First-principles data

Crystal	System	Functional	Remark	Result
unsupported (111) nanosheet comprising 5 cationic layers of m-Hf₀.₅Zr₀.₅O₂ (P21/c)	alternating Hf/Zr layers, coverage of 6 H₂O per 49 Å² surface cell on each side	r²SCAN+rVV10	not checked against measurements; some molecules are loosely bound and turn easily; sensitive to the arrangement of H	absolute difference in E_vac between the top and bottom surfaces 0.04 eV; ionisation energy minus that of the adsorbate-free film (taken from the bulk valence band edge, mean of both sides) -1.16 eV
a free-standing (010) film of 6 cation layers cut from polar orthorhombic (Pca21) HfO2	polar axis c, with 2 HCl taken up on each face per 26 Å² cell	r²SCAN+rVV10	not checked against measurements; sensitive to the arrangement of H	absolute difference in E_vac between the top and bottom surfaces 0.00 eV; ionisation energy minus that of the adsorbate-free film (taken from the bulk valence band edge, mean of both sides) 0.91 eV
unsupported (110) nanosheet comprising 8 cationic layers of orthorhombic Pca21-ZrO₂	polar axis: c, adsorbed H₂O: 1 per face, cell area: 37 Å²	LDA on r²SCAN+rVV10 geometries	not checked against measurements; sensitive to the arrangement of H	absolute difference in E_vac between the top and bottom surfaces 0.01 eV